AlNbW₁₀ [P1̄] was studied in PET-MAD-S 1.6 (machine-learned potential), where its lowest zone-center optical phonon frequency (negative if imaginary) equals 123.0 1/cm. AlGaN₃Sc [P3m1] was studied in GGA-PBEsol, where its bulk modulus K equals 232 GPa.